Calculated properties

Hf(OMe)4 adsorbed on α-cristobalite SiO2(101) with 2.4 OSiMe3 and 2.4 OH per nm², coverage 0.61 per nm², intact
functional: rev-vdW-DF2//r2SCAN+rVV10
remark: not checked against measurements; one of several forms of this termination; counts from the monomer, though the vapour can be largely dimers
adsorption energy (negative if bound): -0.77 eV

Mo(CO)6 adsorbed on Si(111), with one CH3 on each top Si atom, coverage 0.87 per nm², intact
functional: rev-vdW-DF2//r2SCAN+rVV10
remark: not checked against measurements
adsorption energy (negative if bound): -0.28 eV